DFT results

compound & space group & method & crystallographic density Dx [g/cm³] \\
\hline
RbNbO(AsO4)Cl & P4/nmm & r2SCAN meta-GGA & 3.53 \\